First-principles data

r2SCAN gives the (110) surface of La3YO6 (space group Ia-3) (ending in LaO3 over 2 La, from the bulk band edges) an ionization energy of 4.07 eV.

RPA+ on HSE06's orbitals gives yttrium vacancy migration in orthorhombic YF3 (triply negative) (remark: not checked against measurements) a migration barrier (one hop, over the shortest distance, 3.59 Å) of 2.88 eV.